First-principles data

| formula | symmetry | functional | ε<sub>elec</sub> from r2SCAN | experimental value |
|---|---|---|---|---|
| Sr<sub>17</sub>LaCoTi<sub>6</sub>Ge<sub>2</sub>O<sub>36</sub> | I4mm, no. 107 | DFT-r2SCAN | 4.58 | - |
| chalcopyrite CuBS<sub>2</sub> | - | DFT-r2SCAN | 7.81 | - |
| BaMg(TeO<sub>3</sub>)<sub>2</sub> | Pnma, no. 62 | DFT-r2SCAN | 3.12 | - |
| TeS2 | R-3m | DFT-r2SCAN | 13.92 | - |
| Mg30CdZnO32 | P4/mmm | DFT-r2SCAN | 3.11 | - |
| epsilon-GaSe | - | DFT-r2SCAN | 6.86 | electronic permittivity = 6.71 (ε, single crystal, in the basal plane, 298 K, reflectance and transmittance) |
| AlSbSe<sub>3</sub> | Cmc2<sub>1</sub>, no. 36 | DFT-r2SCAN | 8.30 | - |
| GeSi<sub>7</sub>C<sub>8</sub> | Pmm2, no. 25 | DFT-r2SCAN | 6.66 | - |
| Nb<sub>2</sub>MoO<sub>8</sub> | Cm, no. 8 | DFT-r2SCAN | 6.09 | - |
| LiSc<sub>2</sub>F<sub>7</sub> | I-4m2, no. 119 | DFT-r2SCAN | 2.13 | - |
| CdGeAs2 | Pna21 | DFT-r2SCAN | 13.19 | CdGeAs2 (amorphous): electronic permittivity = 14.3 |
| Cs<sub>4</sub>Te<sub>3</sub>S<sub>3</sub> | P2<sub>1</sub>/m, no. 11 | DFT-r2SCAN | 4.93 | - |